Simulation summary

We ran PBEsol on NaBeAs (space group No. 194) (remark: doubtful) and found that its static k value is 12.